At the DFT-PBEsol level, CdAl$_2$Se$_2$Te$_2$ in No. 5 ((001) plane strained biaxially by -3%) shows a V/N of 28 Å³ per atom.